First-principles data

o-hafnium oxide (space group Pca2₁), complex of Hf-site Zr and an O vacancy (Zr_Hf–V_O), charge -1, spin 1/2, on the O site with 4 Hf at a mean 2.18 Å, about C1 symmetry, nucleus: Hf with 7 O at 2.04 to 2.22 Å, 3.93 Å from the atom with the most spin | DD-PBE0 on HSE06 geometries (remark: hardly checked against measurements for such a metal; the electron may be partly the host's own; the orbital term is left out, and may be large; the isotropic part lacks core polarization) | A_iso(¹⁷⁷Hf): 8.70 MHz | ¹⁷⁷Hf anisotropic hyperfine parameter b (A∥ = a + 2b): 0.41 MHz